Calculated properties

- hexagonal bismuth tellurobromide in P63mc, keeping the BiTeCl lattice: r2SCAN+D3(BJ) lowest zone-center optical phonon frequency (negative if imaginary) 24.81 1/cm
- hexagonal Y2ScAlO6 in P-6m2, biaxial ε∥ = -0.5%, (0001) plane: MACE-MPA-0 (machine-learned potential) lowest zone-center optical phonon frequency (negative if imaginary) 99.80 1/cm
- rhombohedral ordered GaP0.5Sb0.5 in R3m, keeping the In2PSb lattice: MACE-MPA-0 (machine-learned potential) lowest zone-center optical phonon frequency (negative if imaginary) 64.89 1/cm
- orthorhombic ordered PbGe0.5Si0.5O4 in Cmm2: MACE-MPA-0 (machine-learned potential) lowest zone-center optical phonon frequency (negative if imaginary) 78.26 1/cm
- orthorhombic HfWO5 in Pmma, at 2.5 GPa: PBEsol lowest zone-center optical phonon frequency (negative if imaginary) -207.9 1/cm
- Zr2GeO6 in P-3m1: rigid-ion Morse (force field) lowest zone-center optical phonon frequency (negative if imaginary) -161.3 1/cm
- monoclinic Ta2Br in C2/m: PET-MAD-S 1.6 (machine-learned potential) lowest zone-center optical phonon frequency (negative if imaginary) 36.61 1/cm
- cubic TiTaRu2 in Fm-3m, at 3 GPa: PBE lowest zone-center optical phonon frequency (negative if imaginary) 164.7 1/cm